formula, space group, system, functional, remark, result, measured
ZrNbN2, P4/mmm, +1.2% biaxial strain in the (001) plane, DFT-r2SCAN, without LO-TO splitting, highest Γ-point phonon frequency 508 1/cm, -
cubic calcium fluoride (CaF2), Fm-3m, -0.5% biaxial strain parallel to (001), DFT-PBE, -, ρ_calc 3.116 g cm⁻³; mean nearest-neighbor separation 2.382 Å; distance from calcium to the closest atom in its first coordination shell 2.382 Å; distance from Ca to its farthest first-shell neighbor 2.382 Å; εzz (z normal to the (001) plane) 0.263 %, unstrained CaF2 (Fm-3m): density = 3.18 g/cm³ (natural)
Fe2B, I4/mcm, -, LAK, -, net spin moment 1.6 Bohr magnetons per atom, saturation moment per atom = 1.27 μB (CuAl2 type)
zinc-blende AlP, F-43m, "+3% biaxial strain in the (111) plane, other dimensions held", DFT-PBE, -, computed band gap Eg 1.5 eV, unstrained AlP (F-43m): band gap = 2.5 eV (300 K)
monoclinic PdNi3GeSi3, Pm, -, SevenNet-l3i5 (machine-learned potential), -, heat of formation -0.5 eV atom⁻¹, -
tetragonal Fe-Co-Ni compound FeCo2Ni, P4/mmm, -, MACE-MPA-0 (machine-learned potential), -, volume per atom 11 Å³ per atom, -
Mo2S2SeTe, P3m1, -, PBE+rVV10L, -, conduction-band effective mass 0.66 m0, -
Sr6Ru2ZnO12, C2/m, +1.2% biaxial strain in the (001) plane, PET-OMAD-S+D3(BJ) (machine-learned potential), -, volume per atom 13 Å³ per atom, -
alpha-quartz SiO2, P3221, -, DFT (LDA), -, heat of formation -3.1 eV atom⁻¹, "formation enthalpy = -910.9 kJ/mol (low quartz (α-quartz), 298 K)"
hexagonal niobium molybdenum nitride (NbMo2N3), P-6m2, "+1% biaxial strain parallel to (10-10), zero out-of-plane strain", DFT-r2SCAN, -, mean nearest-neighbor separation 2.203 Å; distance from niobium to the closest atom in its first coordination shell 2.231 Å; distance from Nb to its farthest first-shell neighbor 2.239 Å, -
rhombohedral Cd, R-3m, -, PBE+D3, -, density of states within about 0.2 eV of the Fermi energy 0.295 states/eV per atom; c11 65.77 GPa; c12 36.52 GPa; c13 27.15 GPa; c33 28.46 GPa; c44 -2.14 GPa, -
tetragonal In3P2As, I-4m2, -, DFT-PBEsol, doubtful: the gap is so narrow that the bands may be inverted, conduction-band effective mass 0.02 m0, -
rhombohedral CdZn4SSe4, R3m, +0.75% [0001] uniaxial strain, DFT-PBE, -, "strain-induced change in total energy 0.326 meV atom⁻¹; σ (uniaxial, tension positive) 0.664 GPa", -
hexagonal Co6ZrSiGe5, P6mm, -1.5% biaxial strain parallel to (0001), DFT-PBEsol, -, εzz (z normal to the (0001) plane) 0.794 %, -
thenardite (Na2SO4), Fddd, "+3% biaxial strain in the (001) plane, other dimensions held", MACE-MPA-0+D3(BJ) (machine-learned potential), -, strain-induced change in total energy 6.999 meV atom⁻¹; avg. in-plane stress (+ = tension) 2.663 GPa, -
trigonal TiMoSe2Te2, P3m1, -, vdW-DF-cx, -, density of states within about 0.2 eV of the Fermi energy 0.365 states/eV per atom, -